Compound; Symmetry; Case; Functional; Remark; Result
alpha-gallium nitride; -; Ga-site Ag, charge 0, spin 1, about Cs symmetry, nucleus: N with 3 Ga at 1.93 to 1.95 Å and 1 Ag at 2.18 Å, with the most spin, mean of 2 alike; DD-PBE0 on HSE06 geometries; -; "isotropic ¹⁴N hyperfine coupling a 13.6 MHz; axial ¹⁴N hyperfine coupling b (A∥ = a + 2b) 10.9 MHz; quadrupole coupling eQVzz/h of ¹⁴N 2.58 MHz; net spin on the atom (in its Voronoi cell) 0.457 electrons"
BN; F-43m; Fe on B's site, charge -1, spin 2, about D2d symmetry, nucleus: N with 3 B at 1.50 to 1.51 Å and 1 Fe at 1.84 Å, 1.84 Å from the atom with the most spin, mean of 4 alike; PBEsol on HSE06 geometries; not a gapped ground state in this method; "isotropic ¹⁴N hyperfine coupling a -0.08 MHz; axial ¹⁴N hyperfine coupling b (A∥ = a + 2b) 1.38 MHz; quadrupole coupling eQVzz/h of ¹⁴N -1.95 MHz; net spin on the atom (in its Voronoi cell) 0.121 electrons"
beta-silicon nitride; -; complex of a Si-on-N antisite defect and a Si-on-N antisite defect, charge +1, spin 1/2, on the N site with 3 Si at a mean 1.73 Å and the N site with 3 Si at a mean 1.73 Å, about C3 symmetry, nucleus: N with 3 Si at 1.71 to 1.73 Å, 5.42 Å from the atom with the most spin, mean of 3 alike; PBEsol on HSE06 geometries; this charge is never the stable one; "isotropic ¹⁴N hyperfine coupling a 0.52 MHz; axial ¹⁴N hyperfine coupling b (A∥ = a + 2b) 0.28 MHz; quadrupole coupling eQVzz/h of ¹⁴N -2.09 MHz; net spin on the atom (in its Voronoi cell) 0.005 electrons"
sinoite (disilicon dinitride oxide); -; complex of Si-site Al and O-site F, charge -1, spin 1/2, about C1 symmetry, nucleus: N with 3 Si at 1.71 to 1.78 Å, 1.78 Å from the atom with the most spin; r2SCAN on HSE06 geometries; "this charge is never the stable one; in a test radical the isotropic part was over 25% off the all-electron value"; "isotropic ¹⁴N hyperfine coupling a 54.7 MHz; axial ¹⁴N hyperfine coupling b (A∥ = a + 2b) 4.74 MHz"
wurtzite AlN; P63mc; Ge on Al's site next to Mg on Al's site, charge +1, spin 1/2, about Cs symmetry, nucleus: N with 4 Al at 1.89 to 1.90 Å, 2.9 Å from the atom with the most spin, mean of 2 alike; r2SCAN on HSE06 geometries; in a test radical the isotropic part was over 25% off the all-electron value; "isotropic ¹⁴N hyperfine coupling a 3.60 MHz; axial ¹⁴N hyperfine coupling b (A∥ = a + 2b) 3.47 MHz"
4H-silicon carbide; -; complex of C-site N and Si-site Ti, 4H polytype, charge 0, spin 1/2, on the hexagonal site of C and the quasi-cubic site of Si, about Cs symmetry, nucleus: N with 3 Si at 1.83 Å and 1 Ti at 2.11 Å, part of the defect, 2.11 Å from the atom with the most spin; HSE06; -; "isotropic ¹⁴N hyperfine coupling a -2.08 MHz; axial ¹⁴N hyperfine coupling b (A∥ = a + 2b) 0.79 MHz; quadrupole coupling eQVzz/h of ¹⁴N -1.94 MHz; field-gradient asymmetry η 0.02; net spin on the atom (in its Voronoi cell) 0.028 electrons; net s spin on the atom (in its PAW sphere) -0.001 electrons"
hexagonal lanthanum oxide; -; complex of O-site N and O-site N, charge +1, spin 1/2, on the O site with 6 La at a mean 2.73 Å and the O site with 4 La at a mean 2.39 Å, about Cs symmetry, nucleus: N with 1 N at 1.36 Å and 3 La at 2.34 to 2.50 Å, part of the defect, 1.36 Å from the atom with the most spin; r2SCAN on HSE06 geometries; "this charge is never the stable one; in a test radical the isotropic part was over 25% off the all-electron value"; "isotropic ¹⁴N hyperfine coupling a 18.9 MHz; axial ¹⁴N hyperfine coupling b (A∥ = a + 2b) 18.3 MHz"
zircon-type hafnium silicate; -; complex of O-site N and a Si-on-Hf antisite defect, charge 0, spin 1/2, about Cs symmetry, nucleus: N with 2 Si at 1.78 to 1.93 Å and 1 Hf at 2.41 Å, part of the defect and with the most spin; HSE06; -; "isotropic ¹⁴N hyperfine coupling a 33.0 MHz; axial ¹⁴N hyperfine coupling b (A∥ = a + 2b) 40.5 MHz; quadrupole coupling eQVzz/h of ¹⁴N 4.85 MHz; field-gradient asymmetry η 0.79; net spin on the atom (in its Voronoi cell) 0.895 electrons; net s spin on the atom (in its PAW sphere) 0.023 electrons"